{"formula": "K₃GeF₇", "sg": "P4/mbm", "case": "start: r²SCAN", "xc": "G₀W₀@r²SCAN", "minimum over k of E_c(k) − E_v(k) in r2SCAN-based G0W0 [eV]": 9.98, "ΔE_g (direct minus fundamental, G0W0 from r²SCAN) [eV]": 0.00}
{"formula": "SrMgTaN3", "sg": "Cc", "xc": "DFT-r2SCAN", "electronic contribution to the dielectric constant from r2SCAN": 4.92}
{"formula": "CdBr₂F₈", "sg": "P4/mcc", "xc": "DD-RSH-CAM with spin-orbit coupling", "calculated minimum direct energy gap less the fundamental gap with the dielectric-dependent range-separated hybrid DD-RSH-CAM [eV]": 0.11}
{"formula": "PbCl2-type zirconium diantimonide", "xc": "DFT-r2SCAN", "spectral width of the hyperbolic region [eV]": 0.00, "metric chroma (C*)": 2, "CIELAB lightness": 77, "red–green coordinate a*": -1, "b* (yellowness/blueness)": -2, "plasma energy (minimum over polarisation directions) [eV]": 1.39}
{"formula": "CsZnSb", "sg": "P21/c", "case": "temperature: 300", "xc": "Boltzmann equation in PET-MAD, on a structure that the potential relaxed and DFT didn't", "isotropic average of the lattice thermal conductivity κ_l at 300 K from MLP-based BTE calculations [W/m-K]": 0.80, "maximum directional lattice thermal conductivity κ_lat at T = 300 K (BTE with MLIP force constants) [W/m-K]": 1.12, "min. principal κ_L (300 K, BTE, MLIP) [W/m-K]": 0.58, "max-to-min anisotropy ratio of the phonon thermal conductivity at 300 K from BTE calculations with a machine-learned force field": 1.92, "isotopically pure mean κ_L at 300 K (MLIP, BTE) [W/m-K]": 0.81, "average phonon linewidth-to-frequency ratio at 300 K from the Boltzmann transport equation with a machine-learned interatomic potential [%]": 2.4}
{"formula": "cadmium carbodiimide (CdCN₂)", "sg": "R3̄m", "xc": "DFT-r2SCAN", "enthalpy of formation [eV atom⁻¹]": -0.02}
{"formula": "GaTeI", "sg": "Pnma", "xc": "r²SCAN+D4", "enthalpy of formation [eV atom⁻¹]": -0.50}
{"formula": "TiGeO₄", "sg": "I4̄", "xc": "DFT-r2SCAN", "enthalpy of formation [eV atom⁻¹]": -2.46}
{"formula": "LiCa3F6", "sg": "R-3m", "xc": "r²SCAN, from the optical spectrum", "Drude plasma frequency [eV]": 1.87}
{"formula": "AlZnY", "sg": "P3̄m1", "xc": "DFT (LDA)", "volume [Å³ per atom]": 19.5}
{"formula": "Hf₃GeO₈", "sg": "P1", "xc": "DFT-r2SCAN", "volume [Å³ per atom]": 11.1}
{"formula": "lead thiohypodiphosphate (Pb₂P₂S₆)", "sg": "P2₁/c", "xc": "r²SCAN+rVV10", "magnetization M [Bohr magnetons per atom]": 0.00}
{"formula": "MgP", "sg": "Fm3̄m", "xc": "DFT-r2SCAN", "enthalpy of formation [eV atom⁻¹]": -0.29}
{"formula": "In₂O₂IBr", "sg": "Pmm2", "xc": "r²SCAN+rVV10 with independent particles and r²SCAN+rVV10's gap", "IPA optical dielectric constant": 4.59, "spread in the absorption edge across light polarizations [eV]": 1.05}
{"formula": "rhombohedral KIO3", "sg": "R3m", "xc": "r²SCAN, for one domain at 0 K", "abs(d_33) [pC/N]": 63.4}
{"formula": "MgAsS₃", "sg": "C2/m", "xc": "DFT-r2SCAN", "ρ_calc [g cm⁻³]": 2.85, "energy relative to competing phases [meV atom⁻¹]": 63, "energy of cohesion [eV atom⁻¹]": 3.38}